Calculations on SiF$_2$/(2×2)-O/Ir(111) with a quarter monolayer of fcc-site O (intact molecule, surface coverage 0.98 nm^-2) with r2SCAN+rVV10 (remark: a bond of the surface opens) yield a shortest interfacial Si-Ir bond, adsorbate Si to substrate Ir of 2.36 Å, a shortest interfacial Si-O bond, adsorbate Si to substrate O of 1.63 Å and a largest Si-F bond length change upon adsorption of -0.018 Å.